Calculated properties

With r²SCAN, we obtain for a neutral calcium vacancy defect (Vac_Ca) (5-fold site) in Ca5Ge3 (#140) (32-atom cell, Ge-rich) a ΔEf of 1.3 eV.